Computed values

compound & symmetry & case & theory & remark & result \\
\hline
InTe & R3m & -1.5% biaxial strain in the (0001) plane & r2SCAN+D4 & - & elastic strain energy 3.643 meV atom⁻¹; mean biaxial stress (tension positive) -1.054 GPa \\
InAl3N2As2 & Cm & - & MACE-MPA-0 (machine-learned potential) & doubtful: it relaxed to a cell whose proportions differ from the given one's by over 8% & θ$_{D}$ from the mean sound velocity 277.3 K \\
Sr2Ca2Mg2AsP3 & Cm & - & SOGGA & - & atomic volume 24.4 A^3/atom \\
MoPt$_{2}$Au & P4/mmm, No. 123 & - & HSE12s & - & θ$_{D}$ from the mean sound velocity 282.8 K \\